Calculated properties

compound	symmetry	functional	result
Ag1 Cu2 Ni1	P2/m, No. 10	DFT-PBEsol	mean distance from Cu to its 12 nearest neighbours 2.609 Å; mean distance from Ag to its 12 nearest neighbours 2.603 Å
Ag1 Cu2 Ni9	C2/m, No. 12	DFT-r2SCAN	mean distance from Cu to its 12 nearest neighbours 2.548 Å; mean distance from Ag to its 12 nearest neighbours 2.559 Å
Au2 Cu1 In3 Ni3 Pd3	P-1, No. 2	DFT-r2SCAN	mean distance from Cu to its 12 nearest neighbours 2.749 Å
Al4 Co1 Cu1 Ti4	Amm2, No. 38	DFT-r2SCAN	mean distance from Cu to its 12 nearest neighbours 2.649 Å